## InGaZnO$_4$ in the amorphous state, O atom (bonded to 2 Ga and 2 Zn; 3.54 Å from the defect) at an O vacancy (charge +2; the missing O was bonded to 2 In, 1 Ga and 1 Zn; nearest metals In at 2.3 Å, Zn at 2.4 Å, In at 2.5 Å, Ga at 2.8 Å and Zn at 3.3 Å)
LAK on r2SCAN geometries results
remark: such values missed their lab check; a learned potential made the glass
quadrupole coupling C_Q of ¹⁷O: 3.86 MHz